DFT results

N on O's site with added H near the interface of amorphous Al2O3 on amorphous InGa3Zn2O8, 2.5 Å into the amorphous InGa3Zn2O8 from interface 1 | TASK (remark: one site in one model; a metastable level in HSE06; the glass itself may hold the carrier; the passivant doesn't stay bonded at the defect; includes a wider rearrangement of the stack; an unsure charge correction; the same calculation in HSE06 missed its lab check) | (+6/+5) charge transition level above the VBM of amorphous InGa3Zn2O8: 0.74 eV | (+4/+3) charge transition level above the VBM of amorphous InGa3Zn2O8: 1.87 eV